Q: What does transition-state theory on r2SCAN+rVV10 give for (cyclopentadienyl)tris(dimethylamido)hafnium adsorbed on a full inhibitor layer of ethanol (bound by EtOH → C2H5O* + ½ H2; 6.7 per nm²) on pristine W(110) (at a gas pressure of 10 Pa, in a 1.48 nm² simulation cell) (remark: not checked against measurements; with estimated vibrations)?
A: The lg θ_eq for molecular adsorption at 250 °C, with no reactions considered is -8.7.

Task: estimate the transition-state theory on rev-vdW-DF2//r2SCAN+rVV10 result for isopropoxodimethylaluminium adsorbed on a full inhibitor layer of (dimethylamino)trimethylsilane (bound by SiMe3(NMe2) → SiC5H14N* + ½ H2; 1.9 per nm²) on pristine Ru(0001) (at a gas pressure of 10 Pa, in a 1.57 nm² simulation cell) (remark: not checked against measurements; the inhibitors move aside, over an unknown barrier; with estimated vibrations).
Answer: lg θ_eq for molecular adsorption at 250 °C, with no reactions considered -7.3

Task: estimate the transition-state theory on r2SCAN+rVV10 result for H2O adsorbed on a full inhibitor layer of ethanol (bound by EtOH + OH* → C2H5O* + H2O; 5.9 per nm²) on amorphous HfO2 with 6.7 OH per nm² (1.19 nm² cell, gas at 10 Pa) (remark: this method missed its lab check on layers' densities and losses; one patch of a glass that a learned potential made; the reference surface relaxed to a lower form).
Answer: lg θ_eq for molecular adsorption at 250 °C, with no reactions considered -2.0

Q: What does transition-state theory on ωB97M-V//r2SCAN+rVV10 give for tricarbonyl(cycloheptatriene)molybdenum adsorbed on a full inhibitor layer of acetic acid (bound by AcOH + OH* → C2H3O2* + H2O; 3.4 per nm²), less one molecule per cell, on non-crystalline SiO2 with 4.1 surface OH groups per square nanometer (at a gas pressure of 10 Pa, in a 1.45 nm² simulation cell) (remark: not checked against measurements; one patch of a glass that a learned potential made; the slab has a lower form; with estimated vibrations)?
A: The lg θ_eq for molecular adsorption at 250 °C, with no reactions considered is -6.9.

Task: estimate the transition-state theory on rev-vdW-DF2//r2SCAN+rVV10 result for tricarbonyl(trimethylenemethane)ruthenium adsorbed on a full inhibitor layer of acetylacetone (enol) (bound by Hacac → C5H7O2* + ½ H2; 3.4 per nm²), less one molecule per cell, on bare TiN(100) (1.78 nm² cell, gas at 10 Pa) (remark: not checked against measurements; its electronic state is in doubt; with estimated vibrations).
Answer: lg θ_eq for molecular adsorption at 250 °C, with no reactions considered -11.4

Task: estimate the transition-state theory on optB88-vdW//r2SCAN+rVV10 result for tetrakis(dimethylamido)hafnium adsorbed on a full inhibitor layer of 3-hexyne (bound by hexyne → C6H9* + ½ H2; 3.4 per nm²) on pristine Co(0001) (at a gas pressure of 10 Pa, in a 1.47 nm² simulation cell) (remark: not checked against measurements; with estimated vibrations).
Answer: lg θ_eq for molecular adsorption at 250 °C, with no reactions considered -6.8

Task: estimate the transition-state theory on optB88-vdW//r2SCAN+rVV10 result for tetrakis(ethylmethylamido)hafnium adsorbed on β-Si3N4(0001) with 6.0 OH and 6.0 NH per nm² (1.50 nm² cell, gas at 10 Pa) (remark: not checked against measurements; the slab has a lower form).
Answer: lg θ_eq for molecular adsorption at 250 °C, with no reactions considered -4.0

Task: estimate the transition-state theory on rev-vdW-DF2//r2SCAN+rVV10 result for MoO2Cl2 adsorbed on a full inhibitor layer of butanethiol (bound by BuSH → C4H9S* + ½ H2; 6.1 per nm²) on bare Cu(111) (1.48 nm² cell, gas at 10 Pa) (remark: not checked against measurements; with estimated vibrations).
Answer: lg θ_eq for molecular adsorption at 400 °C, with no reactions considered -9.6

Task: estimate the transition-state theory on r2SCAN+rVV10 result for SiH4 adsorbed on non-crystalline Al2O3 with 7.2 surface OH groups per square nanometer (at a gas pressure of 10 Pa, in a 1.11 nm² simulation cell) (remark: not checked against measurements; includes a surface proton's move; one patch of a glass that a learned potential made; the slab has a lower form).
Answer: lg θ_eq for molecular adsorption at 250 °C, with no reactions considered -6.9

Q: What does transition-state theory on r2SCAN+rVV10 give for H2 adsorbed on a full inhibitor layer of acetylacetone (enol) (bound by Hacac + OH* → C5H7O2* + H2O; 3.1 per nm²) on amorphous Ta2O5 with 4.7 OH per nm² (1.27 nm² cell, gas at 10 Pa) (remark: this method missed its lab check on layers' densities and losses; one patch of a glass that a learned potential made; the slab has a lower form)?
A: The lg θ_eq for molecular adsorption at 250 °C, with no reactions considered is -7.3.

Q: What does transition-state theory on rev-vdW-DF2//r2SCAN+rVV10 give for butanal adsorbed on clean C54-TiSi2(001) (at a gas pressure of 10 Pa, in a 1.57 nm² simulation cell) (remark: not checked against measurements; the adsorbed molecule has a nearly broken bond; the slab has a lower form)?
A: The lg θ_eq for molecular adsorption at 250 °C, with no reactions considered is 0.0.

Q: What does transition-state theory on optB88-vdW//r2SCAN+rVV10 give for MoO2Cl2 adsorbed on a full inhibitor layer of butanethiol (bound by BuSH + OH* → C4H9S* + H2O; 4.1 per nm²), less one molecule per cell, on amorphous MoO3 with 4.1 OH per nm² (a model of molybdenum's native oxide) (1.46 nm² cell, gas at 10 Pa) (remark: not checked against measurements; one patch of a glass that a learned potential made; with estimated vibrations)?
A: The lg θ_eq for molecular adsorption at 400 °C, with no reactions considered is -5.5.

Q: What does transition-state theory on HSE06-D3(BJ)//r2SCAN+rVV10 give for MoF6 adsorbed on Cu native-oxide surrogate, Cu2O(100) with 5.6 bridging OH per square nanometer (at a gas pressure of 10 Pa, in a 1.43 nm² simulation cell) (remark: not checked against measurements; a structure isn't fully relaxed; an electron probably moves on adsorption; its electronic state is in doubt; the adsorbed molecule is an ion)?
A: The lg θ_eq for molecular adsorption at 250 °C, with no reactions considered is 0.0.

Q: What does transition-state theory on optB88-vdW//r2SCAN+rVV10 give for tricarbonyl(trimethylenemethane)ruthenium adsorbed on a full inhibitor layer of acetylacetone (enol) (bound by Hacac + OH* → C5H7O2* + H2O; 2.8 per nm²) on wz-CoO(0001) with 5.7 bridging OH nm⁻², as a model of the native oxide on cobalt (at a gas pressure of 10 Pa, in a 1.40 nm² simulation cell) (remark: not checked against measurements; this method nearly closes the oxide's gap; with estimated vibrations)?
A: The lg θ_eq for molecular adsorption at 250 °C, with no reactions considered is -7.2.

Task: estimate the transition-state theory on rev-vdW-DF2//r2SCAN+rVV10 result for pyridine adsorbed on pristine Pt(111) (at a gas pressure of 10 Pa, in a 1.07 nm² simulation cell) (remark: this method missed its lab check on desorption; its electronic state is in doubt).
Answer: lg θ_eq for molecular adsorption at 250 °C, with no reactions considered -0.2

Task: estimate the transition-state theory on r2SCAN+rVV10 result for MoCl5 adsorbed on a full inhibitor layer of bis(dimethylamino)dimethylsilane (bound by SiMe2(NMe2)2 + H* → SiC4H12N* + C2H7N; 1.9 per nm²), less one molecule per cell, on model Ru native oxide: disordered RuO2 overlayer on Ru(0001), 3.8 OH per nm² (at a gas pressure of 10 Pa, in a 1.57 nm² simulation cell) (remark: not checked against measurements; its electronic state is in doubt; one patch of a glass that a learned potential made; with estimated vibrations).
Answer: lg θ_eq for molecular adsorption at 400 °C, with no reactions considered 0.0

Task: estimate the transition-state theory on rev-vdW-DF2//r2SCAN+rVV10 result for tetrakis(dimethylamido)molybdenum adsorbed on a full inhibitor layer of aniline (bound by aniline → C6H6N* + ½ H2; 2.6 per nm²) on pristine Mo(110) (at a gas pressure of 10 Pa, in a 1.54 nm² simulation cell) (remark: not checked against measurements; with estimated vibrations).
Answer: lg θ_eq for molecular adsorption at 250 °C, with no reactions considered -9.2